With r2SCAN+rVV10 with HSE06 band edges, we obtain for I4/mcm Ir3Si(101) on R-3c Fe2O3(10-11) (remark: this method failed a lab check: a barrier's change between two metals on one substrate) a φBn of 1.23 eV and a φBp of 2.21 eV. Calculations on a Sc (0001) contact to 1L-WSi2N4 with r2SCAN+rVV10 with HSE06 band edges (remark: this method failed a lab check: a barrier's change between two contacts, against spectra) yield a φBn of 0.00837 eV and a φBp of 2.69 eV. Calculations on NdPt2 (100) (Fd-3m) on a Cu2ZnGeS4 (001) (I-42m) substrate with r2SCAN+rVV10 with HSE06 band edges (remark: this method failed a lab check: a barrier's change between two metals on one substrate; 4f levels left out) yield a φBn of 0.333 eV and a φBp of 1.33 eV. With r2SCAN+rVV10 with HSE06 band edges, we obtain for Mg (0001) (P63/mmc) on a Ba2ZnO3 (010) (C2/c) substrate (remark: this method failed a lab check: a barrier's change between two metals on one substrate) a φBn of 3.50 eV and a φBp of 0.970 eV. With r2SCAN+rVV10 with HSE06 band edges, we obtain for Nd (0001) (P63/mmc) on a La2O2Se (01-11) (P-3m1) substrate (remark: this method failed a lab check: a barrier's change between two metals on one substrate; 4f levels left out) a φBn of 0.509 eV and a φBp of 2.75 eV. With r2SCAN+rVV10 with HSE06 band edges, we obtain for Co (110) (Fm-3m) on an AlGaN2 (100) (Pmc21) [wurtzite (11-20)] substrate, fit 2 (remark: this method failed a lab check: a barrier's change between two metals on one substrate) a φBn of 1.98 eV and a φBp of 2.41 eV. With r2SCAN+rVV10 with HSE06 band edges, we obtain for NbN (100) (Fm-3m) on a SiS2 (010) (Ibam) substrate (remark: this method failed a lab check: a barrier's change between two metals on one substrate) a φBn of 0.402 eV and a φBp of 3.47 eV. Calculations on Fd-3m LaMg2(110) on I-42d CdSnAs2(110) with r2SCAN+rVV10 with HSE06 band edges (remark: this method failed a lab check: a barrier's change between two metals on one substrate) yield a φBn of -0.341 eV and a φBp of 0.532 eV. Calculations on a-Si0.8Mg0.2O1.8/GaN with r2SCAN with hybrid band edges (remark: a learned potential made the glass; this method failed a lab check: barrier for electrons) yield a barrier height for electrons going from GaN to Si0.8Mg0.2O1.8 of 3.75 eV. With r2SCAN+rVV10 with HSE06 band edges, we obtain for TiGe2 (010) (Fddd) on a RhF3 (0001) (R-3c) substrate (remark: this method failed a lab check: a barrier's change between two metals on one substrate) a φBn of 0.977 eV and a φBp of 2.23 eV. With r2SCAN+rVV10 with HSE06 band edges, we obtain for P63/mmc C(0001) on P42/mnm GeO2(100) (remark: this method failed a lab check: a barrier's change between two metals on one substrate) a φBn of -0.00130 eV and a φBp of 3.75 eV. With r2SCAN+rVV10 with HSE06 band edges, we obtain for I4/mcm Mo2B(001) on Pnma YScO3(100) (remark: this method failed a lab check: a barrier's change between two metals on one substrate) a φBn of 1.90 eV and a φBp of 4.41 eV. With r2SCAN+rVV10 with HSE06 band edges, we obtain for Sc3InN (110) (Pm-3m) on a SiC (110) (F-43m) substrate (remark: this method failed a lab check: a barrier's change between two metals on one substrate) a φBn of 0.693 eV and a φBp of 1.53 eV. Calculations on HfTe3 (001) (P21/m) on a CdCN2 (01-12) (R-3m) substrate with r2SCAN+rVV10 with HSE06 band edges (remark: this method failed a lab check: a barrier's change between two metals on one substrate) yield a φBn of 3.06 eV and a φBp of 0.535 eV. With r2SCAN+rVV10 with HSE06 band edges, we obtain for Ir(001) on LaPO4(010) (monazite structure) a φBn of 4.23 eV. With r2SCAN with HSE06 band edges, we obtain for Pd on Ge(110) a φBn of 0.693 eV and a φBp of -0.0406 eV. In the lab, Pd on Ge shows a Schottky barrier for electrons of 0.463 eV (single crystal, (111) face, 298 K, mean of many contacts, n-type Sb-doped 2.5e15 cm-3, C-V). With r2SCAN+rVV10 with HSE06 band edges, we obtain for a Rh (100) contact to 1L-ZrSe3 (remark: the sheet didn't stay whole; this method failed a lab check: a barrier's change between two contacts, against spectra) a φBn of 0.256 eV and a φBp of 0.968 eV. Calculations on a Re (10-10) contact to 1L-TiS3 with r2SCAN+rVV10 with HSE06 band edges (remark: the sheet didn't stay whole; this method failed a lab check: a barrier's change between two contacts, against spectra) yield a φBn of 0.00949 eV and a φBp of 1.11 eV. Calculations on Ta3B2 (111) (P4/mbm) on a LaSeF (10-12) (P63/mmc) substrate, fit 2 with r2SCAN+rVV10 with HSE06 band edges (remark: this method failed a lab check: a barrier's change between two metals on one substrate) yield a φBn of -0.0707 eV and a φBp of 2.52 eV. With r2SCAN+rVV10 with HSE06 band edges, we obtain for Hf5Ge3 (10-10) (P63/mcm) on a BeTe (110) (F-43m) substrate (remark: this method failed a lab check: a barrier's change between two metals on one substrate) a φBn of 0.936 eV and a φBp of 1.45 eV. Calculations on Au (111) (Fm-3m) on a LiI (100) (Fm-3m) substrate with r2SCAN+rVV10 with HSE06 band edges (remark: this method failed a lab check: a barrier's change between two metals on one substrate) yield a φBn of 3.24 eV and a φBp of 1.72 eV. Calculations on Ta2Se3 (10-1) (P21/m) on a HfO2 (100) (P42/nmc) substrate with r2SCAN+rVV10 with HSE06 band edges (remark: this method failed a lab check: a barrier's change between two metals on one substrate) yield a φBn of 1.90 eV and a φBp of 4.40 eV. With r2SCAN+rVV10 with HSE06 band edges, we obtain for Ir(111) on MgF2(100) (rutile structure) a φBn of 3.61 eV. With r2SCAN+rVV10 with HSE06 band edges, we obtain for Au (110) (Fm-3m) on a TiPtGe (110) (F-43m) substrate (remark: this method failed a lab check: a barrier's change between two metals on one substrate) a φBn of 1.10 eV and a φBp of 0.405 eV.